DFT results

O vacancy near the SiO₂/4H-SiC(1-100) interface, 2-coordinated site (all Si) in amorphous SiO₂, 2.6 Å away from interface 2
functional: HSE06 hybrid DFT
remark: one site in one model; this method missed its lab check
defect level (+2/0) above E_V of 4H-SiC: 0.15 eV
E_CBM − ε(+2/0) in 4H-SiC: 2.98 eV
+2/0 CTL referenced to the VBM of amorphous SiO₂: 2.58 eV
trap level (+2/0) below E_C of a-SiO₂: 4.89 eV